Calculated properties

Crystal  Symmetry  Theory  Result
CaAl2Br8  C2/m  r2SCAN+rVV10  effective mass of conduction electrons along a direction inclined 17° to the reciprocal lattice vector a* 0.39 m0; m_e* (17° from [001]) 0.49 m0; electron mass parallel to the b-axis 0.57 m0
UCl3F  C2/m  r2SCAN+rVV10  electron mass parallel to the b-axis 4.7 m0; electron effective mass m_e* along the c direction 9.1 m0